Computed values

rock salt AlN with B on 4.17% of the cation sites, stress-free, one quasi-random Al46B2N48 cell / r2SCAN+rVV10 / effective coordination number of Al 5.9 / mean bond length of Al 2.014 Å / effective coordination number of B 3.0 / mean bond length of B 1.505 Å / effective coordination number of N 5.2 / mean bond length of N 1.946 Å
gas-phase dissociative ionization e⁻ + SiH3(SiMe3) → SiH2(SiMe3) + H⁺ + 2 e⁻ / ωB97M-V//ωB97X-D3(BJ) (remark: not checked against measurements) / thermochemical threshold energy at 0 K 17.22 eV